DFT results

DFT (r2SCAN) run on monoclinic hafnium(IV) oxide (P21/c, no. 14), complex formed by substitutional F on the O site and the F interstitial, charge state 0, at the O site coordinated by 3 Hf at 2.04–2.14 Å (remark: such values missed their lab check, which had only other elements; the frozen core may make Hf's shifts 10 to 20% too large) finished: Hf 4f binding energy shift relative to defect-free bulk in the initial-state approximation (single atom 1.9 Å from the defect centre) = 0.41 eV, Hf 4f binding energy shift relative to defect-free bulk in the initial-state approximation (single atom 2.1 Å from the defect centre) = 0.59 eV, Hf 4f binding energy shift relative to defect-free bulk in the initial-state approximation (single atom 2.6 Å from the defect centre) = 0.24 eV, Hf 4f binding energy shift relative to defect-free bulk in the initial-state approximation (single atom 3.3 Å from the defect centre) = 0.08 eV, Hf 4f binding energy shift relative to defect-free bulk in the initial-state approximation (single atom 4.8 Å from the defect centre) = 0.17 eV
DFT (r2SCAN) run on monoclinic hafnium zirconate (HfZrO4) (Pc, no. 7), complex formed by substitutional C on the O site and substitutional N on the O site, polar orthorhombic phase, alternating Hf and Zr (001) planes, charge state +3, at the O site coordinated by 2 Hf (2.04–2.13 Å) and 1 Zr (2.17 Å) and the O site coordinated by 2 Hf (2.13–2.25 Å) and 2 Zr (2.13–2.26 Å) (remark: such values missed their lab check, which had only other elements; the frozen core may make Hf's shifts 10 to 20% too large) finished: Hf 4f binding energy shift relative to defect-free bulk in the initial-state approximation (single atom 2.0 Å from the defect centre) = 0.17 eV, Hf 4f binding energy shift relative to defect-free bulk in the initial-state approximation (single atom 2.8 Å from the defect centre) = 0.58 eV, Hf 4f binding energy shift relative to defect-free bulk in the initial-state approximation (single atom 3.3 Å from the defect centre) = 0.62 eV